First-principles data

With r2SCAN meta-GGA, we obtain for SrCa<sub>3</sub>Pt [Cmmm] a computed band-gap energy of 0.00 eV.
With G0W0 with spin-orbit coupling, we obtain for Zn<sub>2</sub>GeSe<sub>4</sub> [I-42m] a computed band-gap energy of 2.78 eV.
Calculations on SrSnO<sub>2</sub> [Pmmn] with HSE06 hybrid DFT yield a computed band-gap energy of 1.79 eV.
Calculations on Li<sub>2</sub>CeP<sub>2</sub> [P-3m1] with r2SCAN meta-GGA yield a computed band-gap energy of 0.92 eV.
Calculations on SrCa<sub>7</sub>Ge<sub>16</sub>O<sub>40</sub> [C2] with HSE06 hybrid DFT yield a computed band-gap energy of 4.57 eV.
With HSE06 hybrid DFT, we obtain for Zr3WN6 [Iba2] a computed band-gap energy of 2.42 eV.
With HSE06+D3, we obtain for Na<sub>2</sub>SrSnSe<sub>4</sub> [I-42m] a computed band-gap energy of 2.90 eV.
With r2SCAN meta-GGA, we obtain for InTiS<sub>2</sub> [R-3m] a computed band-gap energy of 0.00 eV.